Simulation summary

HSEsol gives a Pd$_{\mathrm{Ni}}$ center in rhombohedral NiPt$_{3}$Ti$_{4}$Ge$_{4}$ [R3m, rhombohedral] (1 in 4) a calculated widest DOS gap near the Fermi level E$_{F}$ of 1.200 eV and a calculated energy gap between occupied and unoccupied states of 1.200 eV.
r2SCAN meta-GGA predicts that the cubic ZnAg$_{2}$Mg (1 1 0) surface [Fm-3m, cubic] (11.3 Å film) has a WF of 4.3 eV.
rev-vdW-DF2 predicts that monoclinic BiSbSSe$_{2}$ [Cm, monoclinic] has a V/N of 27 A^3/atom.
r2SCAN meta-GGA gives the monoclinic AlGa$_{4}$As$_{5}$ (0 1 0) surface [Cm, monoclinic] (4.0 Å film) an E$_{vac}$ − E$_{VBM}$ of 5.6 eV.
HSE06 hybrid DFT gives monoclinic GaPt$_{2}$Pd$_{4}$La$_{2}$ [C2/m, monoclinic] (remark: doubtful: it includes the strain energy of another functional's geometry) a ΔH$_{f}$ of -1.1 eV per atom.
PET-OMat-S (machine-learned potential) gives a W$_{\mathrm{V}}^{0}$ center in orthorhombic WV$_{2}$Si$_{6}$ [C222, orthorhombic] (36-atom cell, from the pure elements) a formation energy of 0.6 eV.
PET-MAD-S 1.6 (machine-learned potential) gives rhombohedral ZnTi$_{3}$C [R-3m, rhombohedral] a V/N of 14 A^3/atom.
SevenNet-0 (machine-learned potential) gives monoclinic Cu$_{4}$Mg$_{2}$SiGeS$_{6}$Se$_{2}$ [Cm, monoclinic] an aggregate shear-wave velocity V$_{S}$ of 2.297 km/s and a Debye characteristic temperature from elastic data of 283.0 K.
r²SCAN+SOC predicts that a neutral Ge vacancy (site 1 of 7) in Ge7S2Te5 [Cm] (56-atom cell, from the pure elements) (remark: doubtful: it includes the strain energy of another functional's geometry) has a formation energy of 0.1 eV.
r2SCAN meta-GGA gives MnFe2Ni3 [P4/nmm] (remark: doubtful: it relaxed to a cell whose proportions differ from the given one's by over 8%) a ΔH$_{f}$ of -0.1 eV per atom.
BEEF-vdW gives triclinic Ga$_{22}$Li$_{2}$Ge$_{3}$ [P1, triclinic] (far pair) a density of states N(E) averaged over approximately E$_{F}$ ± 0.4 eV of 0.370 states/eV per atom.
optPBE-vdW gives Cr substituting for V in Rb2VAs2 [Ibam] (1 in 6) a net spin magnetization integrated over the cell of 6.999 Bohr magnetons and a maximum site-projected spin moment of 2.388 Bohr magnetons.
r2SCAN meta-GGA gives a v$_{\mathrm{La}}^{0}$ center (next to 18 Pt) in trigonal NiPt$_{4}$La [P-31m, trigonal] (36-atom cell, from the pure elements) a formation energy of 6.1 eV.
DFT (PBEsol) predicts that a Ca$_{\mathrm{i}}^{0}$ center in tetragonal CaCs$_{2}$H$_{4}$ [I4/mmm, tetragonal] (35-atom cell, from the pure elements) has a formation energy of 2.2 eV.
SCAN+rVV10 gives the (110) surface of ScPt2In [P4/mmm] (12.1 Å film) a WF of 4.4 eV.
DFT-LDA predicts that Re substituting for Mo (next to 2 Mo and 6 V) in V3Mo4 [R-3] (1 in 16) (remark: doubtful: it includes the strain energy of another functional's geometry) has an energy of substitution of -0.5 eV.